Simulation summary

α-quartz SiO2, (Zr_Si–H_i) defect complex, charge -1, C1 symmetry, local vibrational mode: the 3rd highest of 4, in a phonon gap
functional: DFT-r2SCAN
remark: its lab check passed, but had no case like this
harmonic wavenumber: 989 cm-1
harmonic wavenumber (72-site cell, one k-point): 993 cm-1

Si(001)-(2×1):H surface (termination intact outside the sites involved), band of the twist of GeH2 bonded to two Si (mixed with the wag of GeH2 bonded to two Si; one mode per cell) at the reacting site before the step Cl* + H* → HCl(g) (with both atoms from the first of two neighbouring top atoms that aren't dimerised (SiH-Cl and GeH-H); each site atom also has an outer H), 2.4 nm² cell
functional: r²SCAN+rVV10
harmonic wavenumber: 574 cm-1
harmonic wavenumber with D in place of H: 407 cm-1